orthorhombic Sb2Se3 (space group Pnma)
functional: r²SCAN+rVV10
density ρ: 5.72 g/cm³
energy relative to competing phases: -51 meV/atom
cohesive energy (E$_{coh}$): 3.01 eV per atom
experiment: density 5.81 g/cm³ (orthorhombic), cohesive energy 2.82 eV per atom (heats of formation)

Gd5Y3O12 (space group I212121)
functional: HSE
calculated band gap: 5.30 eV